{"compound": "reaction Al(N(CH3)2)2(Cp)* → Al(N(CH3)2)2* + (Cp)* on Al-terminated θ-CuAl2(001)", "method": "harmonic transition-state theory on r²SCAN+rVV10//rev-vdW-DF2", "remark": "the same calculation in rev-vdW-DF2 missed its lab check on barriers", "200 °C forward rate constant, log10(k/s⁻¹)": 4.0, "300 °C forward rate constant, log10(k/s⁻¹)": 5.5, "400 °C forward rate constant, log10(k/s⁻¹)": 6.5, "log10 of the reverse rate coefficient in s⁻¹ per surface site at 300 °C, for unit coverages of the reacting species": 5.0, "base-10 logarithm of the reactive sticking coefficient at 300 °C": 0.0}